1. MoWSeSTe2, 2D sheet: DFT-PBE hole mass (harmonic mean over directions) 3.287 m_e, energy of mixing from WMoS2Te2 and WMoSe2Te2 as such sheets -2.774 meV/atom
2. InScN2 (C2/m, #12): DFT-PBEsol (remark: doubtful) hole mass (harmonic mean over directions) 0.633 m_e
3. CaBaH4Ge2O8 (I-4, #82): DFT-PBEsol (remark: doubtful) hole mass (harmonic mean over directions) 2.898 m_e
4. Hf4Sr2PbBaO12 (P4/mmm, #123): DFT-PBE (remark: doubtful) hole mass (harmonic mean over directions) 1.422 m_e
5. Al2Sc3N5 (C2/m, #12): DFT-PBE hole mass (harmonic mean over directions) 0.429 m_e
6. In3Al3Sb2PAs3 (P31m): DFT-PBEsol hole mass (harmonic mean over directions) 0.128 m_e, shear modulus (Hill average) 29.05 GPa, Young's modulus (Hill average) 74.95 GPa, highest zone-centre vibration of the computed cell 395.5 cm⁻¹, energy of mixing from InAlPAs and InAlSbAs in the P3m1 structure -9.612 meV/atom, Poisson's ratio (Hill average) 0.290
7. LuSiGeNbO8 (I-4m2, #119): DFT-PBE hole mass (harmonic mean over directions) 5.750 m_e, shear modulus (Hill average) 87.34 GPa, Young's modulus (Hill average) 227.3 GPa, elastic constant C11 342.6 GPa, elastic constant C12 64.94 GPa, elastic constant C13 130.6 GPa
8. ZnSn3O4 (Amm2, #38), 2D sheet, layer count 1: PBE+D3 hole mass (harmonic mean over directions) 4.003 m_e
9. Zr3SnSi4S2O14 (Pm): DFT-r2SCAN (remark: doubtful) hole mass (harmonic mean over directions) 1.541 m_e
10. Al3Ga3As5P (Cm, #8): AM05 hole mass (harmonic mean over directions) 0.180 m_e
11. Ca4Se3SO12 (Pm): DFT-PBE (remark: doubtful) hole mass (harmonic mean over directions) 3.284 m_e
12. BiCa4SbO (Cmcm, #63): DFT-PBE hole mass (harmonic mean over directions) 0.217 m_e, energy of mixing from Ca4Sb2O and Ca4Bi2O in the I4/mmm structure 0.968 meV/atom
13. Pb3STe2 (I4/mmm, #139): DFT-r2SCAN hole mass (harmonic mean over directions) 0.131 m_e
14. Ag3Cl2F (I4/mmm, #139): DFT-PBEsol hole mass (harmonic mean over directions) 0.709 m_e, elastic constant C11 63.63 GPa, elastic constant C12 58.08 GPa, elastic constant C13 45.67 GPa, elastic constant C33 88.52 GPa, elastic constant C44 -2.77 GPa
15. 4H-PbI2: GLLB-SC hole mass (harmonic mean over directions) 1.089 m_e
16. Cu2WP2Cl2 (Fmm2): r2SCAN+D3(BJ) hole mass (harmonic mean over directions) 0.796 m_e
17. AuBr (P42/ncm, #138), 2D sheet, layer count 1: r2SCAN+D3(BJ) (remark: doubtful) hole mass (harmonic mean over directions) 0.521 m_e
18. Al4Zn5MgN8 (C2, #5): DFT-PBEsol hole mass (harmonic mean over directions) 1.284 m_e
19. Cs2Cd2I5Br (I4/mmm): DFT-r2SCAN (remark: doubtful: the gap is so narrow that the bands may be inverted) hole mass (harmonic mean over directions) 0.616 m_e
20. SnPtSSe3 (Pm), sheet, 1 layer: DFT-PBEsol hole mass (harmonic mean over directions) 0.406 m_e
21. ZrSn2S3Se3 (Cm): rev-vdW-DF2 (remark: doubtful: the gap is so narrow that the bands may be inverted) hole mass (harmonic mean over directions) 0.423 m_e
22. AgBaF3 (Pm-3m): DFT-PBE (remark: doubtful: the gap is so narrow that the bands may be inverted) hole mass (harmonic mean over directions) 1.008 m_e
23. In2TeSe (P63mc, #186), 2D sheet, number of layers: 2: PBEsol+D3 hole mass (harmonic mean over directions) 1.731 m_e
24. SnGe2Si3N8 (Pm, #6): DFT-PBEsol (remark: doubtful) hole mass (harmonic mean over directions) 1.559 m_e
25. rock-salt BaO (Fm-3m, #225): PW91 hole mass (harmonic mean over directions) 1.035 m_e
26. Sn2ZrGeSi2N8 (Pm, #6): MS2 (remark: doubtful) hole mass (harmonic mean over directions) 5.958 m_e
27. WSSe (Cm, #8), 2D sheet, number of layers: 2: PBE+D3(BJ) hole mass (harmonic mean over directions) 0.880 m_e
28. ZrHfBr4Cl4 (P2, #3): rVV10 (remark: doubtful) hole mass (harmonic mean over directions) 1.526 m_e
29. CdLi2Na4Cl8 (I4/mmm, #139): DFT-PBE (remark: doubtful) hole mass (harmonic mean over directions) 2.103 m_e
30. SnTiSrBaO6 (I-4, #82): PBE+U (remark: doubtful) hole mass (harmonic mean over directions) 1.345 m_e
31. Ga2InSc3N6 (C2/m, #12): DFT-PBEsol (remark: doubtful) hole mass (harmonic mean over directions) 0.598 m_e
32. TiZrHfPb3O9 (Cm, #8): WC hole mass (harmonic mean over directions) 0.740 m_e